| crystal | case | theory | shortest bond from adsorbate Si to surface N [Å] |
|---|---|---|---|
| SiH2 adsorbed on bare TiN(100) | coverage 0.86 per nm², intact | vdW-DF2 | 1.85 |